Calculated properties

According to r²SCAN+rVV10, the reaction Si-O + H2O → Si-OH + H-O of one molecule with one Si-O bond in OSG (SiCOH) with two methyl groups per three Si atoms (modeled as Si27C18O45H54) (at the saddle point, for one site chosen for a low-lying TS (bond length 1.61 Å, attacked Si neighbors: 4 O, leaving O neighbors: 2 Si, Si–O–Si angle: 133°)) (remark: the glass is a bond-switching model) has an imaginary frequency ν‡ with the rest of the glass network frozen of 680 cm^-1, a distance between the attacked Si and the leaving O of 1.79 angstrom, a Si–O_mol distance at the attacked Si of 1.80 angstrom, an interatomic distance between the reacting molecule's O and the migrating H of 1.37 angstrom and an internuclear distance r from the migrating H to the leaving-group O of 1.10 angstrom.